DFT results

ScAuZn (space group Cmcm) / r2SCAN+rVV10 / volume per atom: 18 A^3/atom
alpha-plumbic oxide, +1% biaxial strain in the (100) plane / TPSS / calculated band gap E_g: 0.0 eV [lab value: unstrained PbO2 (β, P42/mnm): optical gap 1.7 eV]
Cs2LiBiCl6 (space group Fm-3m) / r2SCAN meta-GGA / volume per atom: 30 A^3/atom
SnGe3S2Se2 (space group Pm), -0.8% biaxial strain in the (001) plane / rev-vdW-DF2 / longest Sn–neighbour distance in the first coordination sphere: 2.756 Å / strain perpendicular to the (001) plane: 0.384 %
TiMnCuAs (space group I41/amd) / DFT (PBE) / formation energy: -0.4 eV/atom
half-Heusler NbCoSb, +2.4% biaxial strain in the (001) plane / DFT-LDA / volume per atom: 17 A^3/atom
ScH3O3 (space group P63/m) / SevenNet-0 (machine-learned potential) / volume per atom: 8 A^3/atom
beta-Mg2P2O7 (space group C2/m) / HSE06@PBE / calculated band gap E_g: 7.6 eV